Simulation summary

crystal, system, theory, remark, result
amorphous InGaZnO4 (cooled at 3 K/ps), "O vacancy (charge +1; the missing O was bonded to 2 Ga and 2 Zn; nearest metals Ga at 1.8 Å, Zn at 2.0 Å, Zn at 2.3 Å, Ga at 2.4 Å and Ga at 3.6 Å)", HSE06 on r2SCAN geometries, not checked against measurements; a learned potential made the glass; this form is never the stable one in HSE06, "root-mean-square width of the entire electron spin resonance spectrum arising from indium, gallium and hydrogen hyperfine interactions 54.3 mT; overall ESR hyperfine broadening from In, Ga and H nuclei (standard deviation σ, single dominant nucleus excluded) 5.1 mT; spin PR (fraction of the ~170-atom supercell) 0.043"
amorphous 2:1:2 indium-gallium-zinc oxide, "O vacancy holding one H (charge 0; as H on metal; the missing O was bonded to 1 In, 1 Ga and 1 Zn; nearest metals Ga at 1.8 Å, Zn at 1.9 Å, In at 2.7 Å, Zn at 3.0 Å and Zn at 3.3 Å)", LAK on r2SCAN geometries, not checked against measurements; a learned potential made the glass; it may ionize in a larger cell; this form is never the stable one in HSE06, "root-mean-square width of the entire electron spin resonance spectrum arising from indium, gallium and hydrogen hyperfine interactions 713.5 mT; overall ESR hyperfine broadening from In, Ga and H nuclei (standard deviation σ, single dominant nucleus excluded) 20.2 mT; spin PR (fraction of the ~160-atom supercell) 0.029"
Ga-Zn-O in the amorphous phase (Ga:Zn at. ratio 1:5), "interstitial H (charge 0; as H on metal; nearest metals Zn at 1.8 Å, Zn at 1.8 Å, Zn at 2.7 Å, Zn at 2.9 Å and Zn at 2.9 Å)", r2SCAN, not checked against measurements; a learned potential made the glass; this form is never the stable one in HSE06, "root-mean-square width of the entire electron spin resonance spectrum arising from indium, gallium and hydrogen hyperfine interactions 12.0 mT; overall ESR hyperfine broadening from In, Ga and H nuclei (standard deviation σ, single dominant nucleus excluded) 0.4 mT; spin PR (fraction of the ~150-atom supercell) 0.066"
In-Zn-O in the amorphous phase (In:Zn at. ratio 1:2), "O vacancy (charge +1; the missing O was bonded to 1 In and 3 Zn; nearest metals In at 2.2 Å, Zn at 2.4 Å, Zn at 2.5 Å, Zn at 2.6 Å and Zn at 3.3 Å)", LAK on r2SCAN geometries, not checked against measurements; a learned potential made the glass; the structure isn't a minimum in HSE06; it may ionize in a larger cell; this form is never the stable one in HSE06, "root-mean-square width of the entire electron spin resonance spectrum arising from indium, gallium and hydrogen hyperfine interactions 377.9 mT; overall ESR hyperfine broadening from In, Ga and H nuclei (standard deviation σ, single dominant nucleus excluded) 4.4 mT; spin PR (fraction of the ~160-atom supercell) 0.042"
amorphous 1:4:1 indium-gallium-zinc oxide, "O vacancy (charge +1; the missing O was bonded to 3 Ga; nearest metals Ga at 1.8 Å, Ga at 2.4 Å, Ga at 2.8 Å, Ga at 2.9 Å and Ga at 3.1 Å)", r2SCAN, not checked against measurements; a learned potential made the glass; this form is never the stable one in HSE06, "root-mean-square width of the entire electron spin resonance spectrum arising from indium, gallium and hydrogen hyperfine interactions 121.9 mT; overall ESR hyperfine broadening from In, Ga and H nuclei (standard deviation σ, single dominant nucleus excluded) 9.1 mT; spin PR (fraction of the ~170-atom supercell) 0.023"
Ga-Zn-O in the amorphous phase (Ga:Zn at. ratio 1:1), "O vacancy (charge +1; the missing O was bonded to 1 Ga and 2 Zn; nearest metals Ga at 1.7 Å, Zn at 2.0 Å, Zn at 2.1 Å, Zn at 2.9 Å and Zn at 3.8 Å)", r2SCAN, not checked against measurements; a learned potential made the glass; this form is never the stable one in HSE06, "root-mean-square width of the entire electron spin resonance spectrum arising from indium, gallium and hydrogen hyperfine interactions 90.3 mT; overall ESR hyperfine broadening from In, Ga and H nuclei (standard deviation σ, single dominant nucleus excluded) 2.2 mT; spin PR (fraction of the ~160-atom supercell) 0.037"
amorphous 1:3:6 indium-gallium-zinc oxide, "O vacancy (charge +1; the missing O was bonded to 1 In, 1 Ga and 2 Zn; nearest metals Zn at 1.8 Å, Zn at 1.9 Å, Ga at 2.3 Å, In at 2.5 Å and Zn at 2.8 Å)", HSE06 on r2SCAN geometries, not checked against measurements; a learned potential made the glass; this form is never the stable one in HSE06, "root-mean-square width of the entire electron spin resonance spectrum arising from indium, gallium and hydrogen hyperfine interactions 3.6 mT; overall ESR hyperfine broadening from In, Ga and H nuclei (standard deviation σ, single dominant nucleus excluded) 2.5 mT; spin PR (fraction of the ~150-atom supercell) 0.057"
Ga-Zn-O in the amorphous phase (Ga:Zn at. ratio 5:1), "O vacancy (charge +1; the missing O was bonded to 3 Ga; nearest metals Ga at 1.7 Å, Ga at 1.7 Å, Ga at 1.9 Å, Ga at 3.2 Å and Zn at 3.3 Å)", LAK on r2SCAN geometries, not checked against measurements; a learned potential made the glass; this form is never the stable one in HSE06, "root-mean-square width of the entire electron spin resonance spectrum arising from indium, gallium and hydrogen hyperfine interactions 73.9 mT; overall ESR hyperfine broadening from In, Ga and H nuclei (standard deviation σ, single dominant nucleus excluded) 24.0 mT; spin PR (fraction of the ~170-atom supercell) 0.043"
amorphous 1:2:1 indium-gallium-zinc oxide, O vacancy holding one H (charge 0; with one electron trapped on metals), r2SCAN, not checked against measurements; a learned potential made the glass; such forms are almost never the stable ones; some sites may ionize in a larger cell, "average overall EPR linewidth (standard deviation) from In, Ga and H hyperfine interactions for 13 sites 363.2 mT; SD of the complete ESR hyperfine pattern from In, Ga and H (minimum of 13 sites) 58.0 mT; standard deviation σ of the entire electron paramagnetic resonance spectrum due to indium, gallium and hydrogen hyperfine splittings, largest of 13 sites 832.0 mT; 1σ variation in the total rms hyperfine broadening of the ESR spectrum by In, Ga and H nuclei over 13 sites 259.8 mT"
In-Zn-O in the amorphous phase (In:Zn at. ratio 1:1), "interstitial H (charge 0; as H on metal; nearest metals Zn at 1.7 Å, In at 2.1 Å, Zn at 2.4 Å, Zn at 2.9 Å and In at 3.0 Å)", HSE06 on r2SCAN geometries, not checked against measurements; a learned potential made the glass; the structure isn't a minimum in HSE06; this form is never the stable one in HSE06, "root-mean-square width of the entire electron spin resonance spectrum arising from indium, gallium and hydrogen hyperfine interactions 29.7 mT; overall ESR hyperfine broadening from In, Ga and H nuclei (standard deviation σ, single dominant nucleus excluded) 16.6 mT; spin PR (fraction of the ~160-atom supercell) 0.042"
amorphous 2:1:1 indium-gallium-zinc oxide, O vacancy (charge +1), LAK on r2SCAN geometries, not checked against measurements; a learned potential made the glass; such forms are almost never the stable ones; some sites may ionize in a larger cell, "average overall EPR linewidth (standard deviation) from In, Ga and H hyperfine interactions for 24 sites 206.2 mT; SD of the complete ESR hyperfine pattern from In, Ga and H (minimum of 24 sites) 45.0 mT; standard deviation σ of the entire electron paramagnetic resonance spectrum due to indium, gallium and hydrogen hyperfine splittings, largest of 24 sites 420.7 mT; 1σ variation in the total rms hyperfine broadening of the ESR spectrum by In, Ga and H nuclei over 24 sites 117.8 mT"
amorphous 4:2:3 indium-gallium-zinc oxide, "O vacancy (charge +1; the missing O was bonded to 1 In and 2 Ga; nearest metals Ga at 1.8 Å, In at 1.9 Å, Ga at 2.9 Å, In at 3.0 Å and Zn at 3.3 Å)", HSE06 on r2SCAN geometries, not checked against measurements; a learned potential made the glass; this form is never the stable one in HSE06, "root-mean-square width of the entire electron spin resonance spectrum arising from indium, gallium and hydrogen hyperfine interactions 306.1 mT; overall ESR hyperfine broadening from In, Ga and H nuclei (standard deviation σ, single dominant nucleus excluded) 27.6 mT; spin PR (fraction of the ~170-atom supercell) 0.045"
In-Ga-O in the amorphous phase (In:Ga at. ratio 1:1), "O vacancy (charge +1; the missing O was bonded to 1 In and 2 Ga; nearest metals Ga at 1.7 Å, Ga at 1.8 Å, In at 2.5 Å, In at 3.5 Å and In at 3.8 Å)", r2SCAN, not checked against measurements; a learned potential made the glass; this form is never the stable one in HSE06, "root-mean-square width of the entire electron spin resonance spectrum arising from indium, gallium and hydrogen hyperfine interactions 59.1 mT; overall ESR hyperfine broadening from In, Ga and H nuclei (standard deviation σ, single dominant nucleus excluded) 27.6 mT; spin PR (fraction of the ~180-atom supercell) 0.044"
amorphous 3:2:1 indium-gallium-zinc oxide, "O vacancy (charge +1; the missing O was bonded to 2 In, 1 Ga and 1 Zn; nearest metals Ga at 2.0 Å, Zn at 2.5 Å, In at 2.7 Å, In at 3.1 Å and In at 3.6 Å)", LAK on r2SCAN geometries, not checked against measurements; a learned potential made the glass; it may ionize in a larger cell; this form is never the stable one in HSE06, "root-mean-square width of the entire electron spin resonance spectrum arising from indium, gallium and hydrogen hyperfine interactions 89.9 mT; overall ESR hyperfine broadening from In, Ga and H nuclei (standard deviation σ, single dominant nucleus excluded) 38.4 mT; spin PR (fraction of the ~170-atom supercell) 0.038"
Ga-Zn-O in the amorphous phase (Ga:Zn at. ratio 2:1), "O vacancy (charge +1; the missing O was bonded to 2 Ga and 1 Zn; nearest metals Zn at 1.6 Å, Ga at 1.7 Å, Ga at 2.7 Å, Ga at 3.2 Å and Ga at 3.5 Å)", r2SCAN, not checked against measurements; a learned potential made the glass; this form is never the stable one in HSE06, "root-mean-square width of the entire electron spin resonance spectrum arising from indium, gallium and hydrogen hyperfine interactions 92.8 mT; overall ESR hyperfine broadening from In, Ga and H nuclei (standard deviation σ, single dominant nucleus excluded) 1.4 mT; spin PR (fraction of the ~170-atom supercell) 0.033"
amorphous 1:1:4 indium-gallium-zinc oxide, "O vacancy holding one H (charge 0; as H on metal; the missing O was bonded to 1 Ga and 2 Zn; nearest metals Ga at 1.8 Å, Zn at 1.9 Å, Zn at 2.1 Å, Zn at 3.2 Å and Zn at 3.2 Å)", r2SCAN, not checked against measurements; a learned potential made the glass; this form is never the stable one in HSE06, "root-mean-square width of the entire electron spin resonance spectrum arising from indium, gallium and hydrogen hyperfine interactions 77.0 mT; overall ESR hyperfine broadening from In, Ga and H nuclei (standard deviation σ, single dominant nucleus excluded) 9.2 mT; spin PR (fraction of the ~160-atom supercell) 0.044"